Calculated properties

Task: estimate the HSE06 hybrid DFT result for an arsenic substitutional on antimony (AsSb) (next to 4 Ga) in InGaPSb in P4̄m2, no. 115 (substitution level 1/8) (remark: doubtful: it includes the strain energy of another functional's geometry).
Answer: energy of substitution -0.46 eV

Task: estimate the HSE06 hybrid DFT result for a calcium substitutional on barium (CaBa) (site 1 of 2) in BaTiO₃ in C222₁, no. 20 (substitution level 1/6) (remark: doubtful: it includes the strain energy of another functional's geometry).
Answer: energy of substitution 0.53 eV